First-principles data

PET-OMAD-S (machine-learned potential) run on WTaGeSi3 [Cm] finished: cell volume per atom = 14.2 Å³ per atom
DFT (r2SCAN) run on Nb4B2SnGe [P-6m2] finished: cell volume per atom = 15.7 Å³ per atom
hybrid DFT (HSE06) run on BeHgZn3S5 [R3m] finished: cell volume per atom = 19.9 Å³ per atom
HSE06+D3(BJ) run on Hf3STe3Se2 [P1] finished: cell volume per atom = 26.0 Å³ per atom
DFT (r2SCAN) run on Pt2AgAu [P2/m], +2% (001) biaxial strain finished: cell volume per atom = 16.5 Å³ per atom
hybrid DFT (HSE06) run on Ga3SbN3As [P3m1] finished: cell volume per atom = 14.6 Å³ per atom
DFT (r2SCAN) run on CaPdZn [Imma] finished: cell volume per atom = 18.8 Å³ per atom
HSEsol run on V2ReCuAs2 [Imma] finished: cell volume per atom = 13.8 Å³ per atom
DFT (r2SCAN) run on SrCa2PbTe4 [P2/m] finished: cell volume per atom = 34.5 Å³ per atom
hybrid DFT (HSE06) run on EuNiGe3 [I4mm] finished: cell volume per atom = 18.5 Å³ per atom
DFT (PBEsol) run on ScInN2 [C2/m] finished: cell volume per atom = 11.8 Å³ per atom
PET-MAD-S 1.6 (machine-learned potential) run on LaAu [Cmcm] finished: cell volume per atom = 27.6 Å³ per atom